First-principles data

Within DFT (r2SCAN), trigonal CrHfAs₂ [No. 164] is found to have a mean Bader charge (Hf) of 1.70 e, a mean Bader charge (Cr) of 0.98 e and a mean Bader charge (As) of -1.34 e.
Within r2SCAN+rVV10, C26H46O4 [P-1] is found to have a mean Bader charge (C) of 0.16 e, a mean Bader charge (H) of 0.01 e and a mean Bader charge (O) of -1.15 e.
Within r2SCAN+rVV10, C14H6CrO6S [P-1] is found to have a mean Bader charge (Cr) of 1.25 e, a mean Bader charge (H) of 0.10 e, a mean Bader charge (C) of 0.38 e, a mean Bader charge (O) of -1.20 e and a mean Bader charge (S) of 0.11 e.
tetragonal Fe₈N [No. 139] was studied in DFT (r2SCAN), where its mean Bader charge (Fe) equals 0.18 e and its mean Bader charge (N) equals -1.47 e.